DFT results

We ran vdW-DF2 on BaAgBi (P-6m2, #187) (remark: doubtful: it includes the strain energy of another functional's geometry) and found that its enthalpy of formation is -0.7 eV atom⁻¹.
When KNa2Au3C6 (C2/m, #12) is calculated with SOGGA, the enthalpy of formation is 0.4 eV atom⁻¹.
When BaCaAg2Zn2 (P-3m1, #164) is calculated with HSE06 hybrid DFT (remark: doubtful: it includes the strain energy of another functional's geometry), the enthalpy of formation is -0.2 eV atom⁻¹.
We ran GGA-PBEsol on CaAl2Te4 (I422) and found that its enthalpy of formation is -0.7 eV atom⁻¹.
When ScTi2N2 (Immm, #71) is calculated with GGA-PBEsol, the enthalpy of formation is -1.7 eV atom⁻¹.
When ZrSiO4 (I41/amd, #141) is calculated with r2SCAN meta-GGA, the enthalpy of formation is -3.5 eV atom⁻¹. In the lab, ZrSiO4 (I41/amd) shows a formation enthalpy of -3.5125 eV/atom (zircon, 298 K).
We ran WC on CsKO8Cl2 (R-3m, #166) (remark: doubtful: it includes the strain energy of another functional's geometry) and found that its enthalpy of formation is -0.7 eV atom⁻¹.
We ran PET-OMat-S (machine-learned potential) on InCrS3 (Cmc21, #36) (remark: doubtful: it includes the strain energy of another functional's geometry) and found that its enthalpy of formation is -0.6 eV atom⁻¹.
We ran GGA-PBEsol on Ru4Ir3RhCo2 (C2, #5) and found that its enthalpy of formation is 0.0 eV atom⁻¹.
We ran SevenNet-l3i5 (machine-learned potential) on NbCo2B2 (Cmc21, #36) and found that its enthalpy of formation is -0.6 eV atom⁻¹.
When Zr4GaPN2 (P-6m2, #187) is calculated with PET-OMat-S (machine-learned potential), the enthalpy of formation is -1.4 eV atom⁻¹.
We ran GGA-PBEsol on ScPdNiGa (F-43m, #216) and found that its enthalpy of formation is -0.7 eV atom⁻¹.
We ran HSE06 hybrid DFT on TiVMo2Pd2 (Imma, #74) and found that its enthalpy of formation is -0.4 eV atom⁻¹.
When Hf3RhAu2Al3 (P-62m) is calculated with GGA-PBEsol, the enthalpy of formation is -0.7 eV atom⁻¹.
We ran vdW-DF3-opt1 on Nb4Ir5Zn (P4/mmm, #123) (remark: doubtful: it includes the strain energy of another functional's geometry) and found that its enthalpy of formation is -0.5 eV atom⁻¹.
We ran SevenNet-l3i5+D3(BJ) (machine-learned potential) on ZrS2 (R-3m, #166) and found that its enthalpy of formation is -1.6 eV atom⁻¹. Measurements on ZrS2 (α, P-3m1) find a formation enthalpy of -577.39 kJ/mol, or -1.9948 eV/atom (298 K).
We ran r2SCAN+SOC on Sc3Ir2Cu (Cmmm) (remark: doubtful: it includes the strain energy of another functional's geometry) and found that its enthalpy of formation is -0.9 eV atom⁻¹.
When BaMgAu2Ga (I-4m2, #119) is calculated with HSE06 hybrid DFT (remark: doubtful: it includes the strain energy of another functional's geometry), the enthalpy of formation is -0.6 eV atom⁻¹.
We ran SevenNet-l3i5 (machine-learned potential) on Al3Ga3As2Sb4 (C222, #21) and found that its enthalpy of formation is 0.0 eV atom⁻¹.
We ran HSE06 hybrid DFT on Cu4Ni (I4/m) and found that its enthalpy of formation is 0.1 eV atom⁻¹.
We ran DFT-LDA on La2CoSi (R3m, #160) (remark: doubtful: it includes the strain energy of another functional's geometry) and found that its enthalpy of formation is -0.5 eV atom⁻¹.
When Ti6Al2C (Fm-3m, #225) is calculated with r2SCAN meta-GGA (remark: doubtful: it includes the strain energy of another functional's geometry), the enthalpy of formation is -0.5 eV atom⁻¹.
When MgYSc2Zn4 (R-3m) is calculated with PET-OMat-S (machine-learned potential), the enthalpy of formation is -0.3 eV atom⁻¹.
When delta-LiAlO2 is calculated with DFT-LDA (remark: doubtful: it includes the strain energy of another functional's geometry), the enthalpy of formation is -3.0 eV atom⁻¹. Experimentally, LiAlO2 (γ, P41212) has a formation enthalpy of -1188.7 kJ/mol (298.15 K, solution calorimetry).